DFT results

* Ge$_{4}$Ta$_{2}$TiV$_{4}$Zr (space group Pmm2), SL with (m, n) = (2, 2): PBEsol calculated band-gap energy 0.00 eV
* AsGaInSb (space group P222$_{1}$): HSE12 calculated band-gap energy 0.47 eV